DFT results

MS2 run on yttrium scandium indium nitride (YScInN₃) (Imm2, no. 44), +1.5% uniaxial strain along [001], other dimensions held (remark: doubtful) finished: hole effective mass (harmonic mean over directions) = 0.623 m_0
r²SCAN+D3(BJ) run on BrFO₂ (Cc, no. 9) (remark: doubtful: two programs disagree under rev-vdW-DF2) finished: hole effective mass (harmonic mean over directions) = 1.730 m_0
r²SCAN run on Ba3Ti2O7 (Imm2), -1% biaxial strain in the (010) plane (remark: doubtful) finished: hole effective mass (harmonic mean over directions) = 1.466 m_0
HSE06 run on hafnium silicate (I4₁/amd, no. 141), -1% uniaxial strain along [001] (remark: doubtful: two programs disagree under PBEsol) finished: hole effective mass (harmonic mean over directions) = 2.134 m_0